Simulation summary

Calculations on the neutral point defect Zn_i in Al2BaMgZn2 in No. 164 (relative to the pure elements, supercell of 24 atoms) with AM05 (remark: doubtful: it includes the strain energy of another functional's geometry) yield a defect formation energy of 0.58 eV.
With DFT (LDA), we obtain for GaIn2Mg6 in No. 71 (remark: doubtful: it includes the strain energy of another functional's geometry) an energy of mixing from Mg8Ga and In8Ga in the I4/mmm structure of -92.86 meV/atom.